1. pristine iridium (111) substrate, surface Ir atom (bonded to H and 9 Ir, and to Si of the adsorbate; 0.2 Å above the adsorbate-free surface's top heavy atom) beside reacted SiHCl3 (split into Cl2Si (on Ir), H (on Ir) and Cl (on Ir)), coverage 0.98 per nm²: r²SCAN+rVV10 (remark: other products may be lower) d_Ir-H 1.59 Å, shortest Ir–Ir bond length 2.67 Å, longest Ir-Ir bond distance 2.87 Å, Ir–Si(ads) bond length 2.32 Å
2. free pair of neutral strontium and palladium atoms, lowest electronic state found, head-on collision, by centre-of-mass energy: scalar-relativistic PBE0 (remark: not checked against measurements) r_min at 1 eV 1.871 Å, r_min at 3 eV 1.775 Å, r_min at 10 eV 1.599 Å, r_min at 30 eV 1.389 Å, r_min at 100 eV 1.135 Å, r_min at 300 eV 0.910 Å
3. gas-phase reaction SiCl3I → SiCl3 + I: a collision-limit estimate on r²SCAN-D4//PBE0-D3(BJ) with Lindemann falloff (remark: not checked against measurements) log10 of the upper limit to the rate constant in s⁻¹ at 300 °C in 100 Pa of N2 -10.5
4. slab model of the orthorhombic Pca21 HfO2 (101) surface (free-standing, 8 cation layers), polar axis c, at +3% biaxial strain, bare: r²SCAN on r²SCAN+rVV10 geometries (remark: not checked against measurements) E_rel of the parent bulk at equal strain (ref. unstrained bulk m-phase, P21/c) 118.9 meV per cation
5. pristine (111) facet of Cu, ordered monolayer of the phosphonic acid C18H39O3P (R-PO(OH)2 → RPO3* + H2, R = octadecyl): rev-vdW-DF2 (remark: this kind of calculation missed its lab check; at one density or more, includes a rearrangement of the surface) packing density with the lowest energy per molecule among 3.64, 4.55 and 5.21 4.55 molecules/nm²
6. p(2×2) asymmetric-dimer reconstruction of clean Ge(100), N atom (in F2N; bonded to 2 F, and to Ge of the surface) of reacted NF3 (split into F2N (on Ge) and F (on Ge)), coverage 0.78 per nm²: r²SCAN ΔSCF on r²SCAN+rVV10 geometries (remark: not checked against measurements; other products may be lower) N 1s binding-energy shift excluding final-state relaxation, relative to N coordinated to 3 F in gaseous NF3 -4.13 eV
7. pyridine on clean Pt(111), coverage 0.94 per nm², intact: rev-vdW-DF2 shortest C(adsorbate)-Pt(surface) bond length 2.17 Å
8. the gas-phase dissociative ionization e⁻ + acnac → CH3CCHC(O)CH3⁺ + NMe + 2 e⁻, parent molecule: the neutral radical of the 4-methylamino-3-penten-2-onato ligand: CCSD(T)//ωB97X-D3(BJ) (remark: not checked against measurements) reaction threshold energy from thermochemistry at 0 K 11.56 eV
9. Ta_Zr in free-standing monolayer 1T-ZrSe2: rev-vdW-DF2 (remark: a lower bound, as the guest's own compounds aren't counted; not checked against measurements) formation energy in charge state 0, Zr-rich conditions, with Ta in equilibrium with bcc Ta 2.04 eV, formation energy in charge state 0, Se-rich conditions, with Ta in equilibrium with bcc Ta -1.86 eV
10. reaction CH3* + O* → CH2* + OH* on the W(110) surface: optB88-vdW//rev-vdW-DF2 (remark: the same calculation in rev-vdW-DF2 missed its lab check) activation energy Ea (reference: reactants adsorbed separately) 1.46 eV
11. the reaction TaCl5* + AlI3* → AlClI3* + TaCl4* on Al-terminated Al3Ta(110): harmonic transition-state theory on r²SCAN+rVV10//rev-vdW-DF2 (remark: the same calculation in rev-vdW-DF2 missed its lab check on barriers; the path may rise further; a much lower path may exist; only an estimate, as no saddle converged; further bonds break past the saddle) log10 of the site-normalized forward rate constant in s⁻¹ at unit coverages, 200 °C -6.2, log10 of the site-normalized forward rate constant in s⁻¹ at unit coverages, 300 °C -2.8, log10 of the site-normalized forward rate constant in s⁻¹ at unit coverages, 400 °C -0.5
12. CoSi2 (Fm-3m), Cu on Co's site: r²SCAN + defect scattering theory (remark: not checked against measurements) specific residual resistivity (dilute limit) 1.66 μΩ cm per at.%
13. NH3/Rh(111), clean surface, coverage 1.01 per nm², intact: rev-vdW-DF2 shortest N(adsorbate)-Rh(surface) bond length 2.14 Å
14. Si at the Σ5 (210)/[001] symmetric tilt GB in body-centred cubic Mo, substituting for Mo 0.3 Å from the boundary plane, one solute atom per 0.89 nm²: DFT-r2SCAN (remark: this method missed its lab check) segregation energy ΔE_seg from a bulk Mo substitutional site (negative if bound) -1.40 eV
15. one Sb atom on free-standing monolayer 1H-MoSe2 with one Se vacancy in the upper face, where it lands from below: r²SCAN+rVV10 (remark: this method missed its lab check) atom height above the monolayer mid-plane -4.21 Å
16. (101) surface of α-cristobalite SiO2 with 4.9 Q³ silanols/nm², band of the Si-O stretch of O bonded to Hf and Si (mixed with the Hf-O stretch of O bonded to Hf and Si; one mode per cell) at the reacting site after the step O-H* + HfCl4 → O-HfCl3* + HCl, 1.6 nm² cell: DFT-PBEsol (remark: such values missed their lab check in r2SCAN+rVV10; the product may have lower forms) harmonic normal-mode frequency 1009 cm^-1
17. reduced-density amorphous InGaZnO4 (ρ = 5.53 g cm⁻³), O atom (bonded to 1 In and 2 Ga at 1.85 to 2.28 Å), defect-free, quenched sample 4: LAK on r²SCAN geometries (remark: such values missed their lab check; a learned potential made the glass) ¹⁷O NMR quadrupolar coupling parameter C_Q 5.28 MHz
18. gas-phase reaction NH2Cl → NHCl + H: r²SCAN-D4//PBE0-D3(BJ) (remark: not checked against measurements) BDE_298 360.7 kJ mol⁻¹
19. gas-phase reaction CH3Cl → CH3 + Cl: a collision-limit estimate on CCSD(T)//PBE0-D3(BJ) (remark: not checked against measurements) log10 of an upper bound on the high-pressure rate constant in s⁻¹ at 200 °C -21.0, log10 of an upper bound on the high-pressure rate constant in s⁻¹ at 300 °C -14.4, log10 of an upper bound on the high-pressure rate constant in s⁻¹ at 400 °C -9.8
20. amorphous Ga-Zn oxide (Ga:Zn = 5:1), O atom (bonded to 3 Ga; 3.58 Å from the defect) at interstitial H (charge +1; as a hydroxyl; nearest metals Ga at 2.3 Å, Ga at 2.4 Å, Ga at 2.5 Å, Ga at 2.5 Å and Ga at 3.1 Å): DFT-r2SCAN (remark: such values missed their lab check; a learned potential made the glass) ¹⁷O NMR quadrupolar coupling parameter C_Q 5.11 MHz, quadrupolar asymmetry parameter ηQ 0.12
21. zinc at the coincidence interface joining Cu(111) to bcc Ta(110), one solute atom per 0.78 nm², matched at 14:10 surface cells, rotated by 10.2°, Ta strained by 3.1% and -2.7%: RPBE (remark: the same calculation in r2SCAN missed its lab check; an idealized interface, with no sites tried inside the Ta; the conductor would break within itself first) solute-induced change in the work of separation per solute atom in the Rice-Wang model, solute on the Ta side after fracture (negative = embrittling) -0.05 eV
22. gas-phase reaction [Ti(SMe)4]2 → 2 Ti(SMe)4: r²SCAN-D4//PBE0-D3(BJ) (remark: not checked against measurements) enthalpy change of dissociation at 298 K 113.7 kJ mol⁻¹
23. diamond cubic Si (Fd-3m), substitutional indium dopant next to a substitutional tin dopant, charge 0, spin 1/2, about C3v symmetry, nucleus: In with 3 Si at 2.51 Å and 1 Sn at 2.80 Å, part of the defect, 2.8 Å from the atom with the most spin: DFT-HSE06 (remark: the isotropic part lacks core polarization) principal ¹¹⁵In hyperfine coupling constant of smallest magnitude 98.7 MHz, intermediate-magnitude principal value of the ¹¹⁵In hyperfine tensor -148 MHz, ¹¹⁵In HFC tensor principal value of greatest magnitude -148 MHz
24. gas-phase dissociative ionization e⁻ + AlMe2I → AlMe2 + I⁺ + 2 e⁻: ωB97M-V//ωB97X-D3(BJ) (remark: not checked against measurements) reaction threshold energy from thermochemistry at 0 K 14.10 eV